Computed values

A Zr dopant on a Mo site in beta-Mn-type Al2CMo3 (1-in-12 replacement) was studied in WC (remark: doubtful: it includes the strain energy of another functional's geometry), where its substitution energy E_sub equals -0.9 eV.
Within HSE06, a Ta dopant on a Mo site (site 1 of 2) in CaMo2O8Sr (I-4m2) (1-in-8 replacement) is found to have a substitution energy E_sub of 0.7 eV.
A Mn dopant on a Cr site in α-Cr2Ti (1-in-16 replacement) was studied in MACE-MPA-0 (machine-learned potential), where its substitution energy E_sub equals -0.3 eV.
An Al dopant on a Si site in barium silicide (P4_332) (1-in-32 replacement) was studied in r2SCAN, where its substitution energy E_sub equals 0.3 eV.
A Ti dopant on a Ga site in nickel gallium oxide (I4_1/amd) (1-in-8 replacement) was studied in r2SCAN (remark: doubtful: it includes the strain energy of another functional's geometry), where its substitution energy E_sub equals -3.2 eV.
A Fe dopant on a Ge site in GeO8Zr3 (I-42m) (1-in-4 replacement) was studied in PBEsol, where its substitution energy E_sub equals 2.7 eV.
Within LDA, a Sb dopant on a Sn site in C2GeSi2Sn (P6_3mc) (1-in-8 replacement) (remark: doubtful: it includes the strain energy of another functional's geometry) is found to have a substitution energy E_sub of 2.0 eV.
A Sc dopant on a Hf site in GeHf2 (I4/mcm) (1-in-16 replacement) was studied in rev-vdW-DF2 (remark: doubtful: it includes the strain energy of another functional's geometry), where its substitution energy E_sub equals 0.2 eV.
Within r2SCAN+SOC, a C dopant on a Ge site (next to 2 Ge and 2 Si) in Ge4Si5Sn3 (Pm) (1-in-8 replacement) (remark: doubtful: it includes the strain energy of another functional's geometry) is found to have a substitution energy E_sub of 2.9 eV.
Within r2SCAN, Nb substituting for Sc in rock-salt ScN (Fm-3m) (1 in 16) is found to have a substitution energy E_sub of 1.3 eV.
Within SevenNet-l3i5 (machine-learned potential), a Cd dopant on an Al site in AlBiO3 (P4mm) (1-in-8 replacement) is found to have a substitution energy E_sub of 6.3 eV.
A Sb dopant on a Mg site in CuLaMgP2 (P3m1) (1-in-6 replacement) was studied in r2SCAN, where its substitution energy E_sub equals 3.4 eV.